tetragonal Fe5PtPdNi3(110) surface (space group P4mm, tetragonal), t_film = 7.3 Å by PBEsol -> surface energy per unit area 2.5 J/m2
tetragonal NiAu8(001) surface (space group I4/mmm, tetragonal), t_film = 4.0 Å by MACE-MPA-0 (machine-learned potential) -> surface energy per unit area 1.0 J/m2
rhombohedral CsCO3(11-20) surface (space group R-3c, rhombohedral), t_film = 8.9 Å by BEEF-vdW (remark: doubtful: it includes the strain energy of another functional's geometry) -> surface energy per unit area 0.2 J/m2
orthorhombic tantalum monoboride(100) surface (space group Cmcm, orthorhombic), t_film = 8.2 Å by BEEF-vdW (remark: doubtful: it includes the strain energy of another functional's geometry) -> surface energy per unit area 4.4 J/m2